DFT results

With r2SCAN+rVV10, we obtain for Rb3ErTm2Te6 (space group C2/m) an E_form of -1.62 eV/atom.